Calculated properties

Q: What does r2SCAN give for an O atom (bonded to 3 In and 1 Zn; 3.12 Å from the defect) at an O vacancy (charge +2; the missing O was bonded to 3 In and 1 Zn; nearest metals In at 2.4 Å, In at 2.4 Å, In at 2.4 Å, Zn at 2.9 Å and In at 3.2 Å) in amorphous In-Ga-Zn oxide (In:Ga:Zn = 3:1:2) (remark: not checked against measurements; a learned potential made the glass; without the cell's charged background, about 0.2 eV higher per unit of positive charge; with the core hole its sign may differ)?
A: The initial-state O 1s core-level binding energy shift relative to the O average in the defect-free film is 0.04 eV and the initial-state contribution to the O 1s binding energy shift, referenced to the same atom with no defect present is -0.06 eV.